a shorted capacitor of tetragonal (P4mm) PbTiO3 (001) between V(001) electrodes, 17 cation planes thick, ending in TiO2, bcc V strained to fit the film, abrupt single-domain model | PBEsol with a finer k-mesh on r2SCAN+rVV10 geometries (remark: the same calculation in r2SCAN+rVV10 missed its lab check; the electrode is strained by up to 7.9%; sensitive to the k-mesh; carriers spilled into the film in r2SCAN+rVV10, so barriers and fields reflect a pinned band edge, not the interface; includes any change in the interface's bonding) | electron barrier with polarization pointing away from the electrode minus that with it pointing toward the electrode 0.45 eV
short-circuited W(110)/Pca2_1-Hf₀.₅Zr₀.₅O₂(001)/W(110) heterostructure, 8 cation planes thick, ordered alloy, bcc W strained to fit the film, abrupt single-domain model, polarization counted from cubic fluorite, with 1 O added for each outermost cation at its top interface, at the top electrode | LDA on r2SCAN+rVV10 geometries (remark: the same calculation in r2SCAN+rVV10 missed its lab check; includes any change in the interface's bonding) | electron barrier with polarization pointing away from the electrode minus that with it pointing toward the electrode 0.60 eV
short-circuited Pt(111)/wurtzite Al₀.₆₇Sc₀.₃₃N(0001)/Pt(111) capacitor, 8 cation planes thick, ordered alloy with zigzag chains of the rarer cation, at -2% biaxial strain, fcc Pt strained to fit the film, abrupt single-domain model | spin-polarized r2SCAN+rVV10 on geometries relaxed without spin (remark: the same calculation in r2SCAN+rVV10 missed its lab check; includes any change in the interface's bonding) | electron barrier with polarization pointing away from the electrode minus that with it pointing toward the electrode -0.41 eV
Pt(001)/P4mm-PbTiO₃(001)/Pt(001) junction in short circuit, 17 cation planes thick, ending in TiO2, fcc Pt strained to fit the film, abrupt single-domain model, with Zr in place of all the outermost cations at its top interface, at the top electrode | PBEsol on r2SCAN+rVV10 geometries (remark: the same calculation in r2SCAN+rVV10 missed its lab check; a band edge is near the Fermi level in r2SCAN+rVV10, so carriers may spill into the film; includes any change in the interface's bonding) | electron barrier with polarization pointing away from the electrode minus that with it pointing toward the electrode -1.15 eV
a shorted capacitor of polar (Pca21) Hf0.5Zr0.5O2 (001) between Cu(001) electrodes, 8 cation planes thick, ordered alloy, fcc Cu strained to fit the film, abrupt single-domain model, polarization counted from cubic fluorite | r2SCAN+rVV10 (remark: this method missed its lab check; includes any change in the interface's bonding) | electron barrier with polarization pointing away from the electrode minus that with it pointing toward the electrode -0.08 eV | electron barrier for polarization away from the electrode minus that for polarization toward it, with the difference scaled to a thick film -0.07 eV | effective screening length λ -0.006 Å
a shorted capacitor of tetragonal (P4mm) BaTiO3 (001) between TiC(001) electrodes, 17 cation planes thick, ending in BaO, rock-salt TiC strained to fit the film, abrupt single-domain model | PBEsol on r2SCAN+rVV10 geometries (remark: the same calculation in r2SCAN+rVV10 missed its lab check; the electrode is strained by up to 8.2%; carriers spilled into the film in r2SCAN+rVV10, so barriers and fields reflect a pinned band edge, not the interface; includes any change in the interface's bonding) | electron barrier with polarization pointing away from the electrode minus that with it pointing toward the electrode -0.21 eV
short-circuited Pd(111)/wurtzite ZnO(0001)/Pd(111) capacitor, 8-cation-layer film, fcc Pd electrodes strained to the film's lattice, monodomain, sharp interfaces | RPBE on r2SCAN+rVV10 geometries (remark: the same calculation in r2SCAN+rVV10 missed its lab check; sensitive to spin; a band edge is near the Fermi level in r2SCAN+rVV10, so carriers may spill into the film; includes any change in the interface's bonding) | electron barrier with polarization pointing away from the electrode minus that with it pointing toward the electrode -0.14 eV
a shorted capacitor of polar (Pca21) Hf0.5Zr0.5O2 (001) between Ta(110) electrodes, 8 cation planes thick, ordered alloy, bcc Ta strained to fit the film, abrupt single-domain model, polarization counted from cubic fluorite | LDA on r2SCAN+rVV10 geometries (remark: the same calculation in r2SCAN+rVV10 missed its lab check; includes any change in the interface's bonding) | electron barrier with polarization pointing away from the electrode minus that with it pointing toward the electrode -0.32 eV
a shorted capacitor of polar (Pca21) Hf0.5Zr0.5O2 (111) between V(111) electrodes, 6 cation planes thick, ordered alloy, bcc V strained to fit the film, abrupt single-domain model, polarization counted from cubic fluorite | PBEsol on r2SCAN+rVV10 geometries (remark: the same calculation in r2SCAN+rVV10 missed its lab check; an electrode reconstructed; includes any change in the interface's bonding) | electron barrier with polarization pointing away from the electrode minus that with it pointing toward the electrode -0.17 eV
RuAl/Al₀.₆₇Sc₀.₃₃N/RuAl stack in short circuit ((0001)-oriented wurtzite film, Al-terminated (001) electrodes), 8 cation layers thick, ordered alloy with zigzag minority-cation chains, CsCl-type RuAl strained to match the film, abrupt interfaces, single domain | TASK on r2SCAN+rVV10 geometries (remark: the same calculation in r2SCAN+rVV10 missed its lab check; the electrode is strained by up to 5.5%; includes any change in the interface's bonding) | electron barrier with polarization pointing away from the electrode minus that with it pointing toward the electrode -0.05 eV
short-circuited TiB₂(0001)/Pca2_1-Hf₀.₅Zr₀.₅O₂(001)/TiB₂(0001) heterostructure with each electrode terminated by its Ti plane, 8-cation-plane slab with ordered cations, TiB₂ in the AlB₂ structure epitaxially strained to the slab, atomically abrupt contacts, no domain walls, zero of polarization at cubic fluorite | PBEsol on r2SCAN+rVV10 geometries (remark: the same calculation in r2SCAN+rVV10 missed its lab check; a band edge is near the Fermi level in r2SCAN+rVV10, so carriers may spill into the film; includes any change in the interface's bonding) | electron barrier with polarization pointing away from the electrode minus that with it pointing toward the electrode 0.46 eV
short-circuited Pt(111)/Pca2_1-ZrO₂(001)/Pt(111) heterostructure, MFM stack with abrupt interfaces, single-domain FE of 8 cation layers, FCC platinum strained to the FE lattice, P counted from nonpolar cubic fluorite | TASK on r2SCAN+rVV10 geometries (remark: the same calculation in r2SCAN+rVV10 missed its lab check; the electrode is strained by up to 5.3%; an electrode reconstructed; includes any change in the interface's bonding) | electron barrier with polarization pointing away from the electrode minus that with it pointing toward the electrode -0.11 eV
a shorted capacitor of polar (Pca21) Hf0.5Zr0.5O2 (001) between VN(110) electrodes, 8 cation planes thick, ordered alloy, rock-salt VN strained to fit the film, single domain, polarization counted from cubic fluorite | r2SCAN+rVV10 (remark: this method missed its lab check; the electrode is strained by up to 6.4%; an electrode reconstructed; an interface reacted; includes any change in the interface's bonding) | electron barrier with polarization pointing away from the electrode minus that with it pointing toward the electrode 0.33 eV | electron barrier for polarization away from the electrode minus that for polarization toward it, with the difference scaled to a thick film 0.35 eV | effective screening length λ 0.028 Å
TaN/ZnO/TaN stack in short circuit ((0001)-oriented wurtzite film, Ta-terminated (111) electrodes), slab spanning 8 cation planes, NaCl-structure TaN constrained to the film's in-plane lattice, one domain | PBEsol with a finer k-mesh on r2SCAN+rVV10 geometries (remark: the same calculation in r2SCAN+rVV10 missed its lab check; an interface reacted; sensitive to the k-mesh; carriers spilled into the film in r2SCAN+rVV10, so barriers and fields reflect a pinned band edge, not the interface; includes any change in the interface's bonding) | electron barrier with polarization pointing away from the electrode minus that with it pointing toward the electrode -0.05 eV
a shorted capacitor of wurtzite AlN (0001) between NiSi2(110) electrodes, 8 cation planes thick, fluorite-type NiSi2 strained to fit the film, abrupt single-domain model | r2SCAN+rVV10 (remark: this method missed its lab check; an electrode reconstructed; includes any change in the interface's bonding) | electron barrier with polarization pointing away from the electrode minus that with it pointing toward the electrode -0.68 eV | electron barrier for polarization away from the electrode minus that for polarization toward it, with the difference scaled to a thick film -0.67 eV | effective screening length λ -0.022 Å
TiN/Al₀.₆₇Sc₀.₃₃N/TiN stack in short circuit ((0001)-oriented wurtzite film, Ti-terminated (111) electrodes), 10 cation layers, ordered alloy whose minority cations form zigzag chains, rocksalt TiN pseudomorphic to the film, single ferroelectric domain, abrupt junctions | RPBE on r2SCAN+rVV10 geometries (remark: the same calculation in r2SCAN+rVV10 missed its lab check; the electrode is strained by up to 5.6%; includes any change in the interface's bonding) | electron barrier with polarization pointing away from the electrode minus that with it pointing toward the electrode -1.01 eV